DFT results

PET-OMat-S (machine-learned potential) gives gallium(III) nitride (+1.6% biaxial strain in the (11-20) plane, other dimensions held) a strain energy of 7.689 meV/atom and an average of the two in-plane principal stresses (tension taken as positive) of 6.313 GPa.

PBEsol predicts that 6H-silicon carbide (+2.4% biaxial strain in the (11-20) plane, other dimensions held) has a strain energy of 20.43 meV/atom and an average of the two in-plane principal stresses (tension taken as positive) of 12.64 GPa.

Stillinger-Weber (force field) predicts that cadmium telluride (+1.5% biaxial strain in the (001) plane) has a strain energy of 2.915 meV/atom and an average of the two in-plane principal stresses (tension taken as positive) of 0.903 GPa.

PW91 gives Al2GaScN4 (P-42m, no. 111) (+3.6% biaxial strain in the (001) plane, other dimensions held) a strain energy of 32.56 meV/atom and an average of the two in-plane principal stresses (tension taken as positive) of 11.51 GPa.

PET-OMAD-S (machine-learned potential) gives YGaN2 (P-4m2) (-1% biaxial strain in the (001) plane) a strain energy of 1.782 meV/atom and an average of the two in-plane principal stresses (tension taken as positive) of -1.786 GPa.

Tersoff (force field) gives zinc-blende GaAs (F-43m) (-0.5% uniaxial strain along [110]) a strain energy of 0.177 meV/atom and an applied uniaxial stress (σ > 0 for tension) of -0.503 GPa.

PBE gives magnesium germanium nitride (R3m, no. 160) (+2.4% biaxial strain in the (0001) plane, other dimensions held) a strain energy of 13.31 meV/atom and an average of the two in-plane principal stresses (tension taken as positive) of 7.094 GPa.

PET-MAD-S 1.6 (machine-learned potential) predicts that rock-salt CaSe (Fm-3m) (-3% biaxial strain in the (001) plane) has a strain energy of 20.61 meV/atom and an average of the two in-plane principal stresses (tension taken as positive) of -4.523 GPa.

PBEsol predicts that LiI (Fm-3m) (+0.75% biaxial strain in the (001) plane) has a strain energy of 0.349 meV/atom and an average of the two in-plane principal stresses (tension taken as positive) of 0.341 GPa.

AM05 predicts that CuBa2O2Cl (R-3m, no. 166) (+1.5% uniaxial strain along [0001]) has a strain energy of 0.855 meV/atom and an applied uniaxial stress (σ > 0 for tension) of 0.732 GPa.

PW91 predicts that antifluorite rubidium sulphide (+2.25% uniaxial strain along [001], other dimensions held) has a strain energy of 2.179 meV/atom and an applied uniaxial stress (σ > 0 for tension) of 0.775 GPa.

LDA predicts that galena (PbS) (Fm-3m) (+1.2% biaxial strain in the (001) plane) has a strain energy of 3.421 meV/atom and an average of the two in-plane principal stresses (tension taken as positive) of 1.855 GPa.

r2SCAN gives In (I4/mmm) (+1.2% uniaxial strain along [100]) (remark: doubtful: the k-mesh, or the interpolation on it, may be too coarse) a strain energy of -0.485 meV/atom and an applied uniaxial stress (σ > 0 for tension) of -0.106 GPa.

MS2 predicts that GaBAs2 (P-4m2, no. 115) (+2.4% biaxial strain in the (001) plane) has a strain energy of 11.46 meV/atom and an average of the two in-plane principal stresses (tension taken as positive) of 4.165 GPa.

PBE+D2 gives graphite (C) (P63/mmc) (+1.2% biaxial strain in the (0001) plane) a strain energy of 9.414 meV/atom and an average of the two in-plane principal stresses (tension taken as positive) of 14.26 GPa.

PET-OMat-S (machine-learned potential) predicts that hexagonal close-packed titanium (+3% biaxial strain in the (0001) plane) has a strain energy of 20.58 meV/atom and an average of the two in-plane principal stresses (tension taken as positive) of 5.823 GPa.

PBEsol predicts that B2AsSb (P-4m2, no. 115) (-0.75% biaxial strain in the (001) plane) has a strain energy of 1.468 meV/atom and an average of the two in-plane principal stresses (tension taken as positive) of -1.953 GPa.

LDA predicts that CuAu-ordered Ga2PAs (-1% biaxial strain in the (001) plane) has a strain energy of 1.798 meV/atom and an average of the two in-plane principal stresses (tension taken as positive) of -1.383 GPa.

PET-OMat-S (machine-learned potential) gives GaAl2P3 (I-4m2) (+0.8% uniaxial strain along [001]) a strain energy of 0.361 meV/atom and an applied uniaxial stress (σ > 0 for tension) of 0.708 GPa.

MACE-MPA-0 (machine-learned potential) predicts that zinc telluride (-1.5% biaxial strain in the (110) plane, other dimensions held) has a strain energy of 4.715 meV/atom and an average of the two in-plane principal stresses (tension taken as positive) of -1.744 GPa.

PBEsol predicts that Cr3Si-type Nb3Sb (-1.2% uniaxial strain along [001]) has a strain energy of 2.210 meV/atom and an applied uniaxial stress (σ > 0 for tension) of -3.356 GPa.

PBEsol predicts that hexagonal diamond Si (P63/mmc) (+3% biaxial strain in the (10-10) plane, other dimensions held) has a strain energy of 24.81 meV/atom and an average of the two in-plane principal stresses (tension taken as positive) of 6.215 GPa.

WC predicts that rock salt strontium selenide (+1.5% biaxial strain in the (001) plane) has a strain energy of 4.618 meV/atom and an average of the two in-plane principal stresses (tension taken as positive) of 1.596 GPa.

PBE+rVV10L predicts that rock-salt CaTe (Fm-3m) (-3% biaxial strain in the (111) plane) has a strain energy of 12.93 meV/atom and an average of the two in-plane principal stresses (tension taken as positive) of -2.223 GPa.

PET-MAD-S 1.6+D3(BJ) (machine-learned potential) predicts that rock salt barium selenide (Fm-3m, no. 225) (-1.5% biaxial strain in the (001) plane) has a strain energy of 5.491 meV/atom and an average of the two in-plane principal stresses (tension taken as positive) of -1.718 GPa.

WC predicts that ZnMgO2 (P4/mmm, no. 123) (+0.8% biaxial strain in the (110) plane) has a strain energy of 1.026 meV/atom and an average of the two in-plane principal stresses (tension taken as positive) of 2.114 GPa.

PET-OMAD-S (machine-learned potential) gives aluminum nitride (+1% uniaxial strain along [11-20]) a strain energy of 1.012 meV/atom and an applied uniaxial stress (σ > 0 for tension) of 3.044 GPa.

PBEsol+D3(BJ) predicts that CdBeSSe (P3m1, no. 156) (-3.6% biaxial strain in the (0001) plane) has a strain energy of 20.06 meV/atom and an average of the two in-plane principal stresses (tension taken as positive) of -4.633 GPa.

PET-OMAD-S+D3(BJ) (machine-learned potential) gives magnesium aluminum oxide spinel (-1.5% biaxial strain in the (001) plane) a strain energy of 3.408 meV/atom and an average of the two in-plane principal stresses (tension taken as positive) of -3.807 GPa.

PBE+D3(BJ) gives antifluorite sodium selenide (-0.5% biaxial strain in the (111) plane) a strain energy of 0.416 meV/atom and an average of the two in-plane principal stresses (tension taken as positive) of -0.279 GPa.

SevenNet-l3i5 (machine-learned potential) gives sodium indate (R-3m, no. 166) (+1.2% biaxial strain in the (0001) plane) a strain energy of 2.840 meV/atom and an average of the two in-plane principal stresses (tension taken as positive) of 2.876 GPa.

PET-MAD-S 1.6 (machine-learned potential) predicts that GaScN2 (R-3m, no. 166) (-0.5% biaxial strain in the (0001) plane) has a strain energy of 0.881 meV/atom and an average of the two in-plane principal stresses (tension taken as positive) of -2.753 GPa.